DFT results

a free-standing (-111) film of 6 cation layers cut from monoclinic (P21/c) HfO2, with 2 H2O taken up on each face, doped with 2 Y for Hf and 1 O vacancy per 44 Å² cell, dopants in the second cation layer by r2SCAN+rVV10 (remark: not checked against measurements) -> mean change on doping in the bond vectors of cation layer 1 (counted from the face near the dopants) 0.48 Å, mean change on doping in the bond vectors of cation layer 2 (counted from the face near the dopants) 0.47 Å, mean change on doping in the bond vectors of cation layer 3 (counted from the face near the dopants) 0.19 Å, mean change on doping in the bond vectors of cation layer 4 (counted from the face near the dopants) 0.09 Å, mean change on doping in the bond vectors of cation layer 5 (counted from the face near the dopants) 0.04 Å, mean change on doping in the bond vectors of cation layer 6 (counted from the face near the dopants) 0.02 Å